First-principles data

BaLi2Na2Te3 [P4mm] / r²SCAN / net magnetization 0.00 μB/atom
Pt9Ru3Cr4 [I4/mmm] / PBE / net magnetization 0.46 μB/atom